Simulation summary

At the PBE+D3(BJ) level, MoSSe (space group #186) shows a V/N of 18 Å^3/atom.

According to PET-MAD-S 1.6+D3(BJ) (machine-learned potential), Ti2CaBaO6 (space group #123) ((001) in-plane biaxial strain of +1.5%) has a V/N of 12 Å^3/atom.